DFT results

Compound & Space group & System & Method & Remark & Harmonic wavenumber [cm⁻¹] & Harmonic frequency calculated in the 64-atom host supercell with one k-point [cm⁻¹] & Harmonic LVM frequency with the defect's S as S-34 instead of S-32 [cm⁻¹] \\
\hline
CuAu-I ordered InGaAs2 & P-4m2 & S on As's site next to a vacancy of In, In and Ga in alternate (001) planes (the real alloy is mostly random), charge -2, Cs symmetry, local vibrational mode: the only one & r2SCAN & may lie within the host's longitudinal optical band & 276 & 281 & 271 \\